Simulation summary

Formula	Symmetry	Functional	Result
lutetium pyrosilicate	P43212	DFT (r2SCAN)	ε_∞ (r2SCAN) 3.29
Hf12O23	P1	DFT (r2SCAN)	mass density 8.30 g/cm³; formation energy with respect to competing phases 71 meV/atom; cohesive energy 7.73 eV atom⁻¹